Within DFT (PBEsol), HfCr2SiC4 (space group P3m1) (remark: without LO-TO splitting) is found to have a highest Γ-point phonon frequency of 710 cm^-1.

Mg$_{3}$Cd$_{2}$ZnO$_{6}$ (magnesium cadmium zinc oxide) (space group Amm2, #38) was studied in r2SCAN+rVV10, where its polycrystalline transverse sound velocity equals 2.893 km/s and its θ$_{D}$^el equals 419.4 K.